* m-zirconia, point defect Re_Zr, charge +3, atom: Zr with 7 O at 2.04 to 2.31 Å, 4.0 Å from the defect: r2SCAN meta-GGA ground-state q_Bader(Zr) 2.68 e, Bader charge difference Δq of Zr (defective minus pristine crystal) 0.02 e